{"compound": "wurtz-stannite Ag2CdSiS4", "system": "selenium dopant on a sulfur site (Se_S) (site 1 of 3), 1 in every 16 substituted", "method": "LAK", "remark": "doubtful: it includes the strain energy of another functional's geometry", "energy of substitution [eV]": 0.4}
{"compound": "orthorhombic ordered Hf0.5Zr0.5Ge", "space_group": "Pmc21", "system": "(010) surface, 5.3 Å slab", "method": "PBEsol", "calculated electronic band gap [eV]": 0.0}
{"compound": "hexagonal La5Sn3O", "space_group": "P63/mcm", "system": "phosphorus dopant on an oxygen site (P_O), 1 in every 4 substituted", "method": "r2SCAN", "energy of substitution [eV]": 2.5}
{"compound": "KTlCl4", "space_group": "I41/a", "system": "(001) surface, 15.1 Å film", "method": "PBEsol+D3(BJ)", "remark": "doubtful: it includes the strain energy of another functional's geometry", "specific surface energy [J m-2]": 0.3}